r2SCAN meta-GGA predicts that the AgHgO4V (210) surface (Pnma) has a surface energy of 0.42 J/m².
r2SCAN meta-GGA predicts that the (110) surface of Ra2RhH6 (Fm-3m) has a surface energy of 0.55 J/m².
r2SCAN meta-GGA predicts that the OsRe3Sc2 (11-22) surface (P6_3/mmc) has a surface energy of 2.78 J/m².
r2SCAN meta-GGA gives the N2TiW (20-23) surface (P-6m2) a surface energy of 2.84 J/m².
r2SCAN+rVV10 gives the Rb2Se3V (11-1) surface (C2/m) a surface energy of 0.22 J/m².
r2SCAN meta-GGA predicts that the (11-28) surface of CrZr2VN4 (P63/mmc) has a surface energy of 1.54 J/m².
r2SCAN meta-GGA predicts that the Ca4NiO6 (12-32) surface (R-3c) (ISPIN = 1) has a surface energy of 1.33 J/m².
r2SCAN meta-GGA gives the (101) surface of Rh2HfGe (I4/mmm) a surface energy of 1.91 J/m².